Calculated properties

| Compound | Symmetry | Method | Average volume per atom [Å³/atom] |
|---|---|---|---|
| SnMo2O8 | P-3m1, no. 164 | HSE06 | 17.2 |
| Y5Si3 | I4/mcm, no. 140 | r2SCAN | 24.3 |